| formula | case | theory | remark | result |
|---|---|---|---|---|
| amorphous indium-zinc oxide (1:2 In:Zn) | O atom (bonded to 1 In and 3 Zn; 2.93 Å from the defect) at an O vacancy (charge +2; the missing O was bonded to 1 In and 3 Zn; nearest metals Zn at 2.0 Å, Zn at 2.1 Å, Zn at 2.5 Å, In at 2.8 Å and In at 2.9 Å) | r2SCAN meta-GGA | such values missed their lab check; a learned potential made the glass; includes a lasting rearrangement of the glass | oxygen-17 quadrupolar coupling C_Q -2.50 MHz; asymmetry η_Q of the quadrupole coupling tensor 0.53 |
| non-crystalline In–Ga–Zn oxide with [In]:[Ga]:[Zn] = 2:1:3 | O atom (bonded to 2 In and 1 Ga; 2.60 Å from the defect) at an O vacancy holding two H (charge +2; as one H on metal and a hydroxyl; the missing O was bonded to 3 In and 1 Zn; nearest metals In at 2.0 Å, Zn at 2.3 Å, In at 2.4 Å, In at 2.8 Å and Zn at 2.8 Å) | LAK on r2SCAN geometries | such values missed their lab check; a learned potential made the glass | oxygen-17 quadrupolar coupling C_Q 4.08 MHz |
| amorphous gallium-zinc oxide (2:1 Ga:Zn) | O atom (bonded to 1 Ga and 2 Zn; 2.74 Å from the defect) at an O vacancy with one H 4.1 Å away (charge -1; as H on metal; the missing O was bonded to 2 Ga and 1 Zn; the metals nearest to the vacant site are Zn at 1.3 Å, Ga at 1.4 Å, Ga at 2.5 Å, Ga at 3.3 Å and Ga at 3.7 Å) | HSE06 on r2SCAN geometries | such values missed their lab check; a learned potential made the glass; metals trap two of the electrons; includes a lasting rearrangement of the glass | oxygen-17 quadrupolar coupling C_Q 5.18 MHz |
| amorphous In-Ga oxide (In:Ga = 1:5) | O atom (bonded to 1 In and 2 Ga; 3.45 Å from the defect) at an O vacancy holding one H (charge +1; as H on metal; the missing O was bonded to 1 In and 2 Ga; nearest metals Ga at 1.7 Å, Ga at 1.8 Å, In at 2.6 Å, Ga at 3.3 Å and In at 3.7 Å) | LAK on r2SCAN geometries | such values missed their lab check; a learned potential made the glass | oxygen-17 quadrupolar coupling C_Q 3.45 MHz |
| amorphous Ga-Zn oxide (Ga:Zn = 1:5) | O atom (bonded to 4 Zn; 3.02 Å from the defect) at an O vacancy holding one H (charge -1; as H on metal; the missing O was bonded to 5 Zn; nearest metals Zn at 2.0 Å, Zn at 2.0 Å, Zn at 2.2 Å, Zn at 2.4 Å and Zn at 2.5 Å) | HSE06 on r2SCAN geometries | such values missed their lab check; a learned potential made the glass; it may ionize in a larger cell; metals trap two of the electrons, and in HSE06 such forms are almost never as stable as charge +1 | oxygen-17 quadrupolar coupling C_Q -0.65 MHz |
| non-crystalline In–Ga–Zn oxide with [In]:[Ga]:[Zn] = 1:4:1 | O atom (bonded to 1 In and 2 Ga; 1.81 Å from the defect) at interstitial H (charge -1; as a hydroxyl; nearest metals Zn at 2.4 Å, Ga at 2.5 Å, Zn at 2.6 Å, Ga at 2.6 Å and In at 3.1 Å) | HSE06 on r2SCAN geometries | such values missed their lab check; a learned potential made the glass; metals trap two of the electrons, and in HSE06 such forms are almost never as stable as charge +1; includes a lasting rearrangement of the glass | oxygen-17 quadrupolar coupling C_Q -3.75 MHz |
| amorphous In-Ga oxide (In:Ga = 2:1) | O atom (bonded to 2 In and 1 Ga; 3.52 Å from the defect) at interstitial H (charge -1; as H on metal; nearest metals Ga at 1.8 Å, In at 1.9 Å, Ga at 2.5 Å, Ga at 2.9 Å and Ga at 3.1 Å) | LAK on r2SCAN geometries | such values missed their lab check; a learned potential made the glass; usually not the lowest form at this charge | oxygen-17 quadrupolar coupling C_Q 4.78 MHz |
| non-crystalline In–Ga–Zn oxide with [In]:[Ga]:[Zn] = 2:3:1 | O atom (bonded to 3 Ga; 3.62 Å from the defect) at an O vacancy holding one H (charge -1; as H on metal; the missing O was bonded to 2 In and 2 Ga; nearest metals Ga at 1.8 Å, In at 2.4 Å, Ga at 2.5 Å, In at 3.1 Å and In at 3.3 Å) | HSE06 on r2SCAN geometries | such values missed their lab check; a learned potential made the glass; it may ionize in a larger cell; metals trap two of the electrons, and in HSE06 such forms are almost never as stable as charge +1 | oxygen-17 quadrupolar coupling C_Q 6.32 MHz |